DFT results

YScNi<sub>2</sub>B<sub>2</sub>C<sub>2</sub> (space group #99) by r2SCAN meta-GGA -> electronic density of states at the Fermi level N(E<sub>F</sub>) 0.17 per eV per atom